K<sub>4</sub>Ga<sub>4</sub>SSe<sub>7</sub> [P3m1, no. 156]; r²SCAN; density of states within about 0.4 eV of the Fermi level: 0.927 states/eV per atom
Si<sub>8</sub>C<sub>7</sub>Ge [Pm, no. 6], uniaxial strain ∥ [001]: +2.4%; r²SCAN; density of states within about 0.4 eV of the Fermi level: 0.068 states/eV per atom; energy relative to the unstrained cell: 8.081 meV/atom; uniaxial stress, positive in tension: 9.326 GPa
PdNi<sub>9</sub>Al<sub>2</sub> [P4/mmm, no. 123], ε<sub>biax</sub> = -3% in the (001) plane; GGA-PBE; density of states within about 0.4 eV of the Fermi level: 1.120 states/eV per atom; spin polarisation near the Fermi level: -30.62 %; largest spin moment on one atom: 0.396 μB; energy relative to the unstrained cell: 15.62 meV/atom; mean in-plane stress, positive in tension: -7.642 GPa
Hf<sub>8</sub>C<sub>3</sub>N<sub>3</sub> [C2/m, no. 12], ε<sub>biax</sub> = +2% in the (001) plane; LDA (VWN); density of states within about 0.4 eV of the Fermi level: 0.436 states/eV per atom
ZrNb<sub>5</sub>N<sub>6</sub> [R32, no. 155], under biaxial strain of +4.5% in the (10-10) plane, other dimensions fixed; GGA-PBEsol (remark: doubtful: the average over energy may be far from the value at the Fermi level itself, and can even change the other way); density of states within about 0.4 eV of the Fermi level: 0.307 states/eV per atom
AuAg<sub>9</sub>In<sub>2</sub> [P4/mmm, no. 123], ε<sub>biax</sub> = +2.4% in the (100) plane; r²SCAN; density of states within about 0.4 eV of the Fermi level: 0.251 states/eV per atom
GaB<sub>5</sub>N<sub>5</sub>As [P3m1, no. 156]; rev-vdW-DF2; density of states within about 0.4 eV of the Fermi level: 0.284 states/eV per atom
TiTaC2 [P2/m], +1.5% uniaxial strain along [001], other dimensions held; GGA-PBEsol; density of states within about 0.4 eV of the Fermi level: 0.288 states/eV per atom; energy relative to the unstrained cell: 4.006 meV/atom; uniaxial stress, positive in tension: 8.305 GPa
TaNbAl6 [C2/m], +2.4% biaxial strain in the (001) plane; GGA-PBEsol; density of states within about 0.4 eV of the Fermi level: 0.188 states/eV per atom; energy relative to the unstrained cell: 15.09 meV/atom; mean in-plane stress, positive in tension: 6.330 GPa
ScNbFe4 [P-6m2], at 7.5 GPa; revPBE; density of states within about 0.4 eV of the Fermi level: 1.033 states/eV per atom; spin polarisation near the Fermi level: -4.01 %; largest spin moment on one atom: 1.682 μB
Sr<sub>3</sub>Nb<sub>2</sub>HfO<sub>9</sub> [P-3m1, no. 164]; GGA-PBEsol; density of states within about 0.4 eV of the Fermi level: 0.225 states/eV per atom
ordered Hf<sub>0.4</sub>Zr<sub>0.6</sub>Se<sub>2</sub> [C2/m, no. 12], uniaxial strain ∥ [010]: +1.5%; GGA-PBE (remark: doubtful); density of states within about 0.4 eV of the Fermi level: 0.334 states/eV per atom
SnSi<sub>5</sub>C<sub>4</sub>Ge<sub>2</sub> [P3m1, no. 156], uniaxially strained by -1.5% along [1-100], zero transverse strain; GFN1-xTB (tight binding); density of states within about 0.4 eV of the Fermi level: 0.153 states/eV per atom
Hf<sub>2</sub>ZrTiS<sub>2</sub>Se<sub>6</sub> [Cm, no. 8], ε<sub>biax</sub> = -1.5% in the (100) plane; rev-vdW-DF2; density of states within about 0.4 eV of the Fermi level: 0.187 states/eV per atom; energy relative to the unstrained cell: 4.816 meV/atom; mean in-plane stress, positive in tension: -2.193 GPa
InB<sub>5</sub>N<sub>6</sub> [P-6m2, no. 187]; PBE+D3(BJ) (remark: doubtful); density of states within about 0.4 eV of the Fermi level: 0.100 states/eV per atom
Sc2Ta2Al3GaSi4 [C2], -2% biaxial strain in the (001) plane; r²SCAN; density of states within about 0.4 eV of the Fermi level: 0.587 states/eV per atom